DFT results

| Formula | Theory | Work of separation W$_{sep}$ [J m-2] | Closest atomic contact across the interface [Å] | CPD [eV] |
|---|---|---|---|---|
| Cmcm BaPd(111) on R-3m Sb(0001) | r²SCAN+rVV10 | 1.03 | 2.60 | -1.57 |